Calculated properties

| Formula | Symmetry | Functional | Remark | Result |
|---|---|---|---|---|
| FeBiCaO4 | Pca21 | r²SCAN+U | - | volume 13 Å3/atom |
| Sn5Fe3La2 | Pmmm | r²SCAN | the magnetic order is undecided | net magnetic moment μ 0.8 μB per atom |